Simulation summary

compound, symmetry, functional, result
ScAlN2, No. 12, PBEsol, energy of formation -1.63 eV/atom
ReSeTe, No. 160, r2SCAN+rVV10, density of states at the Fermi level 0.791 states/eV per atom; mean Fermi velocity 3.431 10⁵ m/s